First-principles data

LiRuAs (P4/nmm) by DFT (r2SCAN) -> unscreened plasma energy of free electrons 3.15 eV, least unscreened plasma energy over polarisations 1.02 eV, lowest plasmon 20.06 eV, sunlight absorbed by an opaque piece 56 %, daylight through a 10 nm film 21 %, width of hyperbolic range 0.21 eV
LaRhCuSn2 (P4/nmm) by DFT (r2SCAN) -> unscreened plasma energy of free electrons 4.64 eV, least unscreened plasma energy over polarisations 3.58 eV, lowest plasmon 13.23 eV, plasmonic quality −ε1/ε2 at 633 nm 0.16, sunlight absorbed by an opaque piece 42 %, daylight through a 10 nm film 36 %
monoclinic Y2Pd2Si (C2/c) by DFT (r2SCAN) -> unscreened plasma energy of free electrons 2.07 eV, least unscreened plasma energy over polarisations 1.95 eV, lowest plasmon 13.88 eV, plasmonic quality −ε1/ε2 at 633 nm 0.13, sunlight absorbed by an opaque piece 45 %, daylight through a 10 nm film 29 %
Sc2ZnGa9 (P4/mmm) by DFT (r2SCAN) -> unscreened plasma energy of free electrons 6.20 eV, least unscreened plasma energy over polarisations 5.75 eV, lowest plasmon 14.31 eV, plasmonic quality −ε1/ε2 at 633 nm 0.83, sunlight absorbed by an opaque piece 22 %, daylight through a 10 nm film 10 %
tetragonal Sc3Ir5B2 (P4/mbm) by DFT (r2SCAN) -> unscreened plasma energy of free electrons 1.85 eV, least unscreened plasma energy over polarisations 1.69 eV, lowest plasmon 15.23 eV, sunlight absorbed by an opaque piece 46 %, daylight through a 10 nm film 22 %, width of hyperbolic range 0.00 eV
monoclinic Ba2PtAuZn (P2_1/m) by DFT (r2SCAN) -> unscreened plasma energy of free electrons 2.60 eV, least unscreened plasma energy over polarisations 1.89 eV, lowest plasmon 7.01 eV, plasmonic quality −ε1/ε2 at 633 nm 0.20, sunlight absorbed by an opaque piece 48 %, daylight through a 10 nm film 40 %
hexagonal La3Rh2IrSn3 (P-62m) by DFT (r2SCAN) -> unscreened plasma energy of free electrons 2.73 eV, lowest plasmon 13.34 eV, sunlight absorbed by an opaque piece 50 %, daylight through a 10 nm film 23 %, width of hyperbolic range 0.00 eV, mean interband ε2 from 800 to 2500 nm 21
tetragonal Sr4Au3Bi (I4/mmm) by DFT (r2SCAN) -> unscreened plasma energy of free electrons 3.53 eV, least unscreened plasma energy over polarisations 3.37 eV, lowest plasmon 9.55 eV, plasmonic quality −ε1/ε2 at 633 nm 0.27, sunlight absorbed by an opaque piece 49 %, daylight through a 10 nm film 31 %
orthorhombic YbPdSn2 (Cmcm) by DFT (r2SCAN) -> unscreened plasma energy of free electrons 3.94 eV, least unscreened plasma energy over polarisations 3.87 eV, lowest plasmon 13.24 eV, sunlight absorbed by an opaque piece 42 %, daylight through a 10 nm film 25 %, width of hyperbolic range 0.00 eV
tetragonal NbNi12Sn3 (P4/mmm) by DFT (r2SCAN) -> unscreened plasma energy of free electrons 2.03 eV, least unscreened plasma energy over polarisations 1.25 eV, lowest plasmon 16.47 eV, plasmonic quality −ε1/ε2 at 633 nm 0.42, sunlight absorbed by an opaque piece 36 %, daylight through a 10 nm film 22 %
tetragonal ScZrPdIn (P4mm) by DFT (r2SCAN) -> unscreened plasma energy of free electrons 3.99 eV, least unscreened plasma energy over polarisations 3.91 eV, lowest plasmon 12.49 eV, sunlight absorbed by an opaque piece 45 %, daylight through a 10 nm film 27 %, width of hyperbolic range 0.00 eV
tetragonal Mg2CoGa8 (P4/mmm) by DFT (r2SCAN) -> unscreened plasma energy of free electrons 6.30 eV, least unscreened plasma energy over polarisations 5.36 eV, lowest plasmon 14.16 eV, plasmonic quality −ε1/ε2 at 633 nm 0.58, sunlight absorbed by an opaque piece 23 %, daylight through a 10 nm film 10 %
cubic MgIrPtAl (F-43m) by DFT (r2SCAN) -> unscreened plasma energy of free electrons 5.51 eV, lowest plasmon 19.53 eV, plasmonic quality −ε1/ε2 at 633 nm 0.31, sunlight absorbed by an opaque piece 38 %, daylight through a 10 nm film 29 %, mean interband ε2 from 800 to 2500 nm 31
monoclinic Zr2Se2S (C2/c) by DFT (r2SCAN) -> unscreened plasma energy of free electrons 3.24 eV, least unscreened plasma energy over polarisations 2.39 eV, lowest plasmon 1.53 eV, width of clear window above plasmon 0.00 eV, sunlight absorbed by an opaque piece 56 %, daylight through a 10 nm film 54 %
VMn5Ga2 (I4/mmm) by DFT (r2SCAN) -> unscreened plasma energy of free electrons 3.52 eV, least unscreened plasma energy over polarisations 2.96 eV, lowest plasmon 15.05 eV, plasmonic quality −ε1/ε2 at 633 nm 0.03, sunlight absorbed by an opaque piece 45 %, daylight through a 10 nm film 25 %
tetragonal CaIr4Sn6 (I-42m) by DFT (r2SCAN) -> unscreened plasma energy of free electrons 2.96 eV, least unscreened plasma energy over polarisations 1.74 eV, lowest plasmon 16.25 eV, sunlight absorbed by an opaque piece 56 %, daylight through a 10 nm film 24 %, width of hyperbolic range 0.28 eV